Calculated properties

non-crystalline Si3N4 with 4.3 F and 4.3 NH terminations per nm², N atom (bonded to 2 H and C, and to Si of the surface; donating an H bond to N) of intact adsorbed aniline, adsorbed at an areal density of 0.86/nm²
functional: r2SCAN+rVV10
remark: one small patch, and a learned potential made the glass; the surface is metastable, as it has a lower form
bond length N-H: 1.02 Å
bond length N-C: 1.44 Å
bond length N-Si (to the surface): 2.12 Å
hydrogen-bond length from H to its acceptor (donated to N): 2.04 Å
height above the adsorbate-free surface's top heavy atom: 0.2 Å

OH/H-terminated Si0.5Ge0.5(100) (OH on Si and H on Ge of each dimer, alternating sides along the row), surface Si atom (bonded to O, Si and 2 Ge, and to N of the adsorbate; 1.1 Å below the adsorbate-free surface's top heavy atom) beside intact adsorbed Hf(NMe2)4, adsorbed at an areal density of 0.82/nm²
functional: HSE06 ΔSCF on r2SCAN+rVV10 geometries
remark: its lab check passed, but had no case like this; one random arrangement of the alloy; at best metastable, as a reacted form is lower
core-level Si 2p3/2 binding energy (from the vacuum level of the adsorbate-free surface, calibrated to one measured line): 105.20 eV
core-level Si 2p3/2 binding-energy shift (relative to the substrate's own line): 1.47 eV

reaction Ir(C2H4)2(Cp)* → Ir(C2H4)2* + (Cp)* on Ir(111) precovered with 1.2 (Cp) per nm², surface cell area 1.61 nm²
functional: optB88-vdW//rev-vdW-DF2
remark: the same calculation in rev-vdW-DF2 missed its lab check on clean surfaces' barriers; the clean surface's value is doubtful; DFT didn't follow the whole path; it binds differently on the clean surface
energy of the transition state less that on the clean surface, both relative to the gas: 0.55 eV

the gas-phase dissociative electron attachment e⁻ + Pd(MeCp)(allyl) → Pd(allyl) + MeCp⁻
functional: PBE0-D3(BJ)//ωB97X-D3(BJ)
remark: not checked against measurements
thermochemical threshold energy at 0 K: 1.49 eV